{"compound": "orthorhombic BaAgAuS2 (barium silver gold sulfide)", "space_group": "Cmme, orthorhombic", "method": "r²SCAN", "single-axis rms displacement u_rms (Ag, 298 K) [Å]": 0.155, "single-axis rms displacement u_rms (Ba, 298 K) [Å]": 0.132, "single-axis rms displacement u_rms (Au, 298 K) [Å]": 0.131, "single-axis rms displacement u_rms (S, 298 K) [Å]": 0.126}
{"compound": "triclinic CoTe6O13", "space_group": "P-1, triclinic", "method": "r2SCAN+U", "single-axis rms displacement u_rms (Co, 298 K) [Å]": 0.087, "single-axis rms displacement u_rms (Te, 298 K) [Å]": 0.090, "single-axis rms displacement u_rms (O, 298 K) [Å]": 0.107}
{"compound": "orthorhombic caesium hypophosphite (CsH2PO2)", "space_group": "Pnma, orthorhombic", "method": "r²SCAN", "single-axis rms displacement u_rms (Cs, 298 K) [Å]": 0.210, "single-axis rms displacement u_rms (H, 298 K) [Å]": 0.352, "single-axis rms displacement u_rms (P, 298 K) [Å]": 0.225, "single-axis rms displacement u_rms (O, 298 K) [Å]": 0.251}
{"compound": "HfVO4", "space_group": "P2/c", "method": "r2SCAN+U", "single-axis rms displacement u_rms (Hf, 298 K) [Å]": 0.055, "single-axis rms displacement u_rms (V, 298 K) [Å]": 0.056, "single-axis rms displacement u_rms (O, 298 K) [Å]": 0.068}